Calculated properties

1. Al₂Ag₂Mg (space group C2/m): DFT-PBEsol volume 17 Å³ per atom
2. MgTaAu2 (space group I4/mmm), on the lattice of MgTaIr2: HISS computed band gap 0.0 eV
3. RuPd5 (space group P-62m): DFT (r2SCAN) lattice constant c 4.514 Å
4. Al₃AuY₃Si₂ (space group P-62m): DFT (LDA) energy of formation -0.8 eV per atom
5. GeSn2S6 (space group R-3): DFT (LDA) (remark: doubtful: it includes the strain energy of another functional's geometry) energy of formation -0.5 eV per atom
6. MnNiO2 (space group Cmmm), at 12 GPa: rigid-ion Morse (force field) (remark: without LO-TO splitting) top optical phonon 751 cm⁻¹
7. Ge₃Si (space group Pmma), +3% biaxial strain in the (010) plane: GFN1-xTB (tight binding) lowest optical phonon at the zone centre (negative if imaginary) 56.72 cm⁻¹
8. PbAg₂SeTe₂ (space group Cmc2₁): DFT (r2SCAN) (remark: without LO-TO splitting) top optical phonon 157 cm⁻¹
9. CaAlGaPo4 (space group I222): hybrid DFT (HSE06) computed smallest direct gap 1.073 eV
10. ZnPb₂O₂BrCl (space group Cm): rVV10 hole mass (harmonic mean over directions) 1.068 m_e, shear modulus (Hill average) 18.22 GPa, Young's modulus (Hill average) 47.85 GPa, highest zone-centre vibration of the computed cell 567.0 cm⁻¹, energy of mixing from Pb2ZnO2Br2 and Pb2ZnO2Cl2 in the C2/m structure 2.571 meV/atom, Poisson's ratio (Hill average) 0.313
11. MoTi₅Sb₂ (space group P-4m2): DFT-PBEsol density of states within about 0.2 eV of the Fermi level 1.470 states/eV per atom, shear modulus (Hill average) 36.72 GPa, Young's modulus (Hill average) 101.7 GPa, elastic constant C11 219.0 GPa, elastic constant C12 119.3 GPa, elastic constant C13 97.34 GPa
12. Cs4Au3Ag (space group Pmm2): AM05 volume 39 Å³ per atom
13. Sc₂Te (space group I4/mmm), +3% biaxial strain in the (001) plane: BEEF-vdW volume 24 Å³ per atom
14. ZrNbAs (space group I4/mmm), +1.6% biaxial strain in the (001) plane, other dimensions held: HISS computed band gap 0.0 eV
15. RhMnTiSi (space group F-43m): PET-OMat-S (machine-learned potential) bulk modulus 205 GPa
16. TiGe₃N₄O₂ (space group P1): hybrid DFT (HSE06) hole mass (harmonic mean over directions) 3.320 m_e, shear modulus (Hill average) 54.16 GPa, Young's modulus (Hill average) 135.7 GPa, highest zone-centre vibration of the computed cell 920.6 cm⁻¹, energy of mixing from Ge2N2O and Ti2N2O in the Cmc21 structure 24.56 meV/atom, Poisson's ratio (Hill average) 0.253